First-principles data

Measurements on unstrained TiSi (Pnma) find a band gap of 0 eV (metallic, no gap). We ran HSE06 on B27 titanium monosilicide (strained +6.75% in shear between [001] and [010]) and found that its calculated bandgap is 0.00 eV.
We ran r2SCANh on NaLi3Au4Br8 (R-3m) (+2.4% biaxial strain parallel to (0001), zero out-of-plane strain) and found that its calculated bandgap is 3.90 eV.
We ran HSE06 on Si2H4O2SSe (Pc) (on the lattice of Ge2H4O2SSe) and found that its calculated smallest valence-to-conduction band gap at the same k-point is 4.474 eV.
We ran vdW-DF2 on ZnRhTe (F-43m) (-1.2% biaxial strain in the (110) plane) and found that its mean atomic volume is 22.0 Å³ per atom.
We ran PBEsol on Zr3Co2Ga3 (P-62m) and found that its density of states within about 0.2 eV of the Fermi energy is 0.562 states/eV per atom.
In the lab, LaSb (NaCl type, Fm-3m) shows a formation enthalpy of -1.54 eV/atom. We ran PBEsol on LaSb (F-43m) and found that its ΔE_f is -0.61 eV atom⁻¹.
When C2N2O6S2 (C2/c) (P = 1.5 GPa) is calculated with r2SCAN+D3(BJ), the d_max from C to its first coordination shell is 1.296 Å and the ΔV/V is -7.592 %.
When CuCo2Sn2 (Pmma) (+1.6% biaxial strain parallel to (100), zero out-of-plane strain) is calculated with optB88-vdW, the net magnetic moment μ is 0.11 μB per atom.